Calculated properties

[r2SCAN meta-GGA] Co2 Ge1 Y5 [I4/mcm, No. 140]: Y 4d PDOS per atom integrated over occupied states = 2.1, DOS-weighted average of E − E_F over occupied Y 4d states = -1.62 eV, Co 3d PDOS per atom integrated over occupied states = 7.8, DOS-weighted average of E − E_F over occupied Co 3d states = -1.96 eV, Ge 4s PDOS per atom integrated over occupied states = 1.4, DOS-weighted average of E − E_F over occupied Ge 4s states = -8.39 eV
[r2SCAN meta-GGA] In1 Mg2 Sr3 [P-3m1, No. 164]: compression modulus = 24 GPa
[r2SCAN+rVV10 shifted to the HSE06 gap] B12 Br12 Cs2 [R-3, No. 148]: static refractive index n(0) = 1.82, high-frequency relative permittivity = 3.33, index of refraction at 589 nm = 1.86, optical anisotropy Δn in the long-wavelength limit = 0.002, optical birefringence at 589 nm = 0.003, Abbe no. = 36
[r2SCAN meta-GGA] rubidium cyanate [Ima2, No. 46]: effective mass of holes in the c direction = 2.8 m₀, hole effective mass along b = 2.9 m₀, hole effective mass along the a axis = 39 m₀
[r2SCAN meta-GGA] BiSb3O9 [P21/m]: Sb 5p PDOS per atom integrated over occupied states = 1.1, normalized first moment of the occupied Sb 5p projected density of states about the VBM = -5.05 eV, O 2p PDOS per atom integrated over occupied states = 5.0, normalized first moment of the occupied O 2p projected density of states about the VBM = -2.70 eV
[r2SCAN+rVV10 shifted to the HSE06 gap] As1 P1 Rb6 [P-6m2, No. 187]: static refractive index n(0) = 2.60, high-frequency relative permittivity = 6.78, index of refraction at 589 nm = 2.18, optical anisotropy Δn in the long-wavelength limit = 0.213, optical birefringence at 589 nm = 1.148, threshold energy for direct absorption of 1 per micrometer = 0.67 eV
[r2SCAN meta-GGA] SrAlSi [P-6m2]: absolute value of eQV_zz/h at the aluminum nucleus = 2.29 MHz, maximum aluminum nuclear quadrupole resonance (NQR) frequency = 0.686 MHz, Si-site V_zz = 0.11 ×10²¹ V/m², (V_xx − V_yy)/V_zz at the Si site = 0.00
[r2SCAN meta-GGA] Au1 Ru2 Y5 [I4/mcm, No. 140]: mean Bader effective charge Q_B of Y = 1.40 e, mean Bader effective charge Q_B of Ru = -2.31 e, mean Bader effective charge Q_B of Au = -2.40 e
[r2SCAN shifted to the HSE06 gap] FeGeS [P21/c]: 589 nm refractive index along an indicatrix axis inclined at 12° to a = 4.62, refractive index at 589 nm for light polarized along b = 5.27, n(589 nm) at 41° from c = 5.16
[HSE06 hybrid DFT] Ce1 K3 O9 U2 [P3m1, No. 156]: computed band gap E_g = 2.83 eV
[r2SCAN meta-GGA] Au4 Ga1 Ge3 La2 [P-4m2, No. 115]: compression modulus = 102 GPa
[HSE06+SOC] Ba2PdS3 [Immm]: smallest eigenvalue of the electron effective-mass tensor = 0.092 m₀, maximum electron effective mass m*_e,max over all directions = 2.0 m₀, electron effective mass for density of states calculations = 0.46 m₀, effective density of states in the conduction band at 300 K = 7.9e+18 per cm³, hole mass = 1.9 m₀, smallest principal hole effective mass = 0.94 m₀
[r2SCAN+rVV10] Ba1 Si1 Te3 [P-1, No. 2]: E_form = -0.88 eV atom⁻¹
[HSE06 hybrid DFT] As2 Ba1 O8 Sr2 [R-3m, No. 166]: computed band gap E_g = 6.10 eV
[r2SCAN meta-GGA] Ba1 Bi1 O6 Sb1 Sr1 [P-1, No. 2]: E_form = -2.22 eV atom⁻¹
[r2SCAN+rVV10] S2 Sr3 Te1 [P-3m1, No. 164]: electron effective mass for density of states calculations = 1.0 m₀, effective density of states in the conduction band at 300 K = 2.5e+19 per cm³, energy distance from the lowest conduction band to the next = 1.53 eV, hole mass = 1.0 m₀, hole DOS effective mass = 1.8 m₀, effective density of states in the valence band at 300 K = 6.2e+19 per cm³